DFT results

r2SCAN+rVV10 predicts that a surface Ir atom (bonded to 9 Ir, and to C and Mo of the adsorbate; 0.2 Å above the adsorbate-free surface's top heavy atom) beside reacted Mo(CO)6 (split into C4MoO4 (on Ir) and 2 × CO (on Ir)) on bare Ir(111) surface (coverage 0.98 per nm²) (remark: other products may be lower) has a shortest bond length Ir-Ir of 2.69 Å, a longest bond length Ir-Ir of 2.82 Å, a bond length Ir-C (to the adsorbate) of 2.07 Å and a bond length Ir-Mo (to the adsorbate) of 2.71 Å.